DFT results

WC predicts that rhombohedral TaZr3N4 in R-3m, no. 166 has a density of states within about 0.2 eV of the Fermi level of 0.354 states/eV per atom.
rVV10 predicts that tetragonal CdPbO2 in P4mm, no. 99 has a formation energy of -1.02 eV/atom.